compound & space group & method & bulk modulus [GPa] \\
\hline
TiVNi2Si2 & P2_1/m & r2SCAN meta-GGA & 185 \\
LaPtSn & P-6m2 & r2SCAN meta-GGA & 88 \\